{"compound": "AlN (000-1) surface, H-covered", "system": "reaction NH2(g) + H* → NH3(g) (abstraction by a radical) at a surface N atom, H on three top atoms in four, 1.00 nm² cell", "method": "transition-state theory on RPBE//r²SCAN+rVV10", "remark": "r2SCAN+rVV10 missed its lab check on barriers; the barrier may be largely the molecule's release from another site", "base-10 logarithm of the forward reaction rate (s⁻¹ per vacant site) for the gaseous reactant at 1 Torr and 1100 °C": 3.0, "base-10 logarithm of the forward reaction rate (s⁻¹ per vacant site) for the gaseous reactant at 1 Torr and 1350 °C": 3.2, "base-10 logarithm of the forward reaction rate (s⁻¹ per vacant site) for the gaseous reactant at 1 Torr and 1600 °C": 3.4}